Computed values

| Formula | Symmetry | Theory | Remark | Alloy formation enthalpy from the R-3c parent compounds RhF3 and AlF3 [meV atom⁻¹] |
|---|---|---|---|---|
| AlRhF6 | R-3, rhombohedral | HISS+SOC | doubtful: it includes the strain energy of another functional's geometry | 18.61 |